Crystal & Space group & System & Functional & Remark & Result \\
\hline
Me-amd adsorbed on Al/Ni-terminated NiAl(110) & - & Me-amd: N,N'-dimethylacetamidinate & rev-vdW-DF2 & this method missed its lab check & ΔE$_{form}$ with CH$_{4}$, NH$_{3}$ and H$_{2}$ gases as the energy reference 3.18 eV \\
P-4m2 Si$_{3}$Ge doped with 1.5×10²¹ cm⁻³ B (4.17% of the Si sites) & - & ordered alloy, periodic array of neutral dopants, site beside 4 Si, at the undoped r2SCAN lattice, site symmetry -42m, no spin-orbit coupling & LAK on r²SCAN geometries & the same calculation in HSE06 missed its lab check; another form is close in energy, and other methods may prefer it & rigid-band c-axis hole optical mass of the dopant-free host at the same carrier concentration 0.390 m_e; rigid-band basal-plane (⊥ c) hole optical mass of the dopant-free host at the same carrier concentration 0.388 m_e \\
nitrogen substituting for oxygen in amorphous indium gallium zinc oxide (In:Ga:Zn = 1:1:2) & - & on a host O site, original nearest neighbours Ga (1.86 Å), Ga (1.88 Å) and Zn (1.99 Å) & HISS & a learned potential made the glass; not checked against measurements, and a related check on crystals missed; a single hole may be bound too weakly; one site in one model; includes a lasting rearrangement of the glass & (+/0) thermodynamic transition level below the conduction band edge 2.16 eV; (+/0) thermodynamic transition level above the valence band edge 1.18 eV \\
gas-phase EI fragmentation pathway SiCl(NH$_{2}$) + e⁻ → [SiCl]⁺ + NH$_{2}$ + 2e⁻ & - & - & r²SCAN-D4//ωB97X-D3(BJ) & not checked against measurements & thermochemical onset at 0 K 11.80 eV \\
initially unpassivated platinum (110) surface with chlorine adsorbed to an areal density of 18.4 atoms/nm² & - & reaction Cl(g) → Cl(surface), cell area 0.87 nm² & RPBE//r²SCAN+rVV10 & r2SCAN+rVV10 missed its lab check; a rebuilt layer, which a real surface needn't reach; its electronic state is in doubt; r2SCAN+rVV10's magnetism here may be an artefact & average ΔE of reaction over the coverage range from zero to the present coverage -2.04 eV \\
Mo adatom on free-standing 1L 1H-WS$_{2}$ with a V_W + 3V_S defect complex of adjacent sites, cut from the upper face & - & adsorbed from below & r²SCAN+rVV10 & this method missed its lab check & out-of-plane position relative to the sheet center plane -0.11 Å \\
Si-H cleavage reaction between the OH⁻ anion and SiGe in aqueous media (cluster model: SiH$_{2}$(GeH$_{3}$)-H) & - & 3 additional explicit water molecules, 1 M etchant, associative mechanism & B3LYP-D4/C-PCM & this method missed its lab check & Gibbs free energy at 25 °C of the upper point relative to the lower point (points taken from the ωB97M-V barrier) 92.1 kJ/mol \\
an adlayer of NO on Si-terminated NbSi2(10-12) & - & 1.53 nm² cell & rev-vdW-DF2 & the surface itself rearranges; at best metastable in rev-vdW-DF2 & WF at 7.8 per nm² 5.93 eV; average Bader charge per adsorbate at a coverage of 7.8 nm⁻² -1.66 e; WF at 9.8 per nm² 6.21 eV; average Bader charge per adsorbate at a coverage of 9.8 nm⁻² -1.74 e; WF at 10.4 per nm² 5.94 eV; average Bader charge per adsorbate at a coverage of 10.4 nm⁻² -1.45 e \\
the aqueous cleavage of the Ge-O bond of GeCl3-OGeH3 (a cluster model of GeO2) by OH⁻ & - & 3 further explicit waters, etchant at 1 mol/L, associative path & LC-ωPBE-D3(BJ)/SMD//B3LYP-D4 & this method missed its lab check; the change with temperature is unreliable & log10 of the pseudo-first-order Eyring rate constant per bond in s⁻¹ at 80 °C and 1 mol/L etchant 3.9 \\
interstitial O in amorphous InGaZnO4 & - & at a site where it rests at charge 0 as a peroxide ion, with O bonded to Zn at 2.05 Å, Ga at 2.07 Å, and O bonded to Ga at 1.95 Å, Zn at 2.10 Å, In at 2.28 Å & HSE06 (relaxed in HSE06) & a learned potential made the glass; not checked against measurements, and a related check on crystals missed; one site in one model & effective correlation energy U_eff -0.09 eV \\
hexagonal GaN (gallium nitride) & P6$_{3}$mc, #186 & (10$\bar{1}$0) IDB*, 3% tensile strain normal to the plane, including the work done against the constant normal stress & DFT (r2SCAN) & not checked against measurements & planar fault energy 273 mJ/m² \\
polar orthorhombic (Pca21) Hf0.5Zr0.5O2 & - & (101) film at -1% biaxial strain, one quasi-random Hf16Zr16O64 cell & DFT-PBEsol & not checked against measurements & lattice parameter a 5.241 Å; cell length b 4.984 Å; cell parameter c 5.052 Å \\
amorphous Ga2O3 & - & O atom (bonded to 3 Ga; 2.55 Å from the defect) at interstitial H (charge -1; as H on metal; nearest metals Ga at 1.5 Å, Ga at 2.9 Å, Ga at 2.9 Å, Ga at 3.0 Å and Ga at 3.3 Å) & LAK on r²SCAN geometries & such values missed their lab check; a learned potential made the glass; usually not the lowest form at this charge & ¹⁷O quadrupole coupling constant (C_Q) 5.18 MHz \\
tetragonal Cu$_{2}$As (copper arsenide) & P4/nmm, #129 & monocrystalline with (001) top facet, current flow in the plane of that facet and normal to [100], zero surface specularity & r²SCAN + a Boltzmann size-effect model & not checked against measurements; its bulk resistivity comes from a calculation that missed its lab check & electrical resistivity at T = 295 K for a square cross-section interconnect line with 5 nm width 28.2 μΩ cm; electrical resistivity at T = 295 K for a square cross-section interconnect line with 10 nm width 20.1 μΩ cm; electrical resistivity at T = 295 K for a square cross-section interconnect line with 20 nm width 16.0 μΩ cm \\
hexagonal Mg-Ir compound Mg$_{3}$Ir & P6$_{3}$cm, #185 & r2SCAN-relaxed structure & LAK & - & Fermi velocity averaged over the Fermi surface 7.10 ×10⁵ m/s \\
β-Si$_{3}$N$_{4}$(0001) with NH$_{2}$ and NH coverages of 6.0 and 6.0 nm⁻² & - & band of the antisymmetric Si-N stretch of N bonded to Hf and two Si (one mode per cell) at the reacting site after the step N-H* + Hf(OMe)4 → N-Hf(OMe)3* + MeOH, simulation cell of 1.5 nm² & DFT-PBEsol & not checked against measurements; the product may have lower forms; rough, from few k-points & integrated IR absorption intensity per cell, summed over both in-plane polarisations 820 km/mol \\